Crystal  Space group  Case  Method  Remark  Result
La3NOS2  C2/m  -  r2SCAN  -  V/N 23.1 Å^3/atom
Hg5SeTe4  I-4  -  LDA  -  V/N 32.4 Å^3/atom
GaTe  Cm  -  PET-OMAD-S+D3(BJ) (machine-learned potential)  -  highest phonon frequency at q = 0 for the cell used in the calculation 287.9 cm^-1
RuTa5  P4/mmm  -  r2SCAN  -  bulk resistivity at room temperature 13.8 μΩ·cm
Ag3In2La  Cmmm  -  AM05  -  V/N 22.0 Å^3/atom
Ga2InNSb2  Imm2  -  mBEEF  -  V/N 23.5 Å^3/atom
InGaAl4N5As  Cm  -  PBEsol  -  enthalpy of formation -0.78 eV atom⁻¹
AgBPt2  R3m  -  AM05  -  V/N 13.9 Å^3/atom
Tl2PtIBr5  I4mm  -  SCAN+rVV10  -  reciprocal of the direction-averaged inverse hole effective mass 0.773 m_e
PV  I4_1md  -  HSE06  without LO-TO splitting  ω_max(Γ) 427 cm^-1
CaC2-type C2Y  -  +1% strain applied along the [110] axis  r2SCAN  -  lowest Γ-point phonon frequency excluding acoustic modes (imaginary reported as negative) 309.7 cm^-1
CdPbSb2  I-42d  -  PBEsol  without LO-TO splitting  ω_max(Γ) 161 cm^-1